First-principles data

When BaIn2Te4 (P4/nbm) is calculated with GGA-PBEsol (remark: doubtful), the static dielectric constant is 13.4. We ran GGA-PBEsol on K2NiF4-type Ca2SiO4 (I4/mmm) (+2% biaxial strain in the (100) plane) and found that its static dielectric constant is 18.3. We ran r²SCAN on monoclinic Ba2Nb2O7 (C2/m) (+3% uniaxial strain along [010]) and found that its static dielectric constant is 8.1. We ran r²SCAN on rhombohedral H4PbNCl3 (R3) (at 12 GPa) and found that its static dielectric constant is 9.1. When ilmenite-type LiNbO3 (R-3) (+0.5% biaxial strain in the (0001) plane) is calculated with r²SCAN, the static dielectric constant is 22.4. Measurements on unstrained LiNbO3 (R3c) find a static permittivity of 28 (single crystal, 298 K, component along modulating field). When BaSrSn2Te4 (P2/m) is calculated with GGA-PBEsol (remark: doubtful), the static dielectric constant is 32.9. When cubic CaSiF6 (Fm-3m) is calculated with r2SCAN+D4, the static dielectric constant is 4.1. We ran r²SCAN on tetragonal Ba2InO3Cl (P4/nmm) and found that its static dielectric constant is 19.1. We ran r²SCAN on monoclinic RbCdIrBr4Cl2 (C2) and found that its static dielectric constant is 5.7. When Rb2K2Na4Se3S (I4mm) is calculated with r²SCAN, the static dielectric constant is 8.6. When tetragonal Cs2Na2SeTe (P4mm) is calculated with GGA-PBEsol, the static dielectric constant is 9.2. We ran GGA-PBEsol on tetragonal Li2ZnGeS4 (I-42m) (on the lattice of Li2ZnGeSe4) and found that its static dielectric constant is 9.6.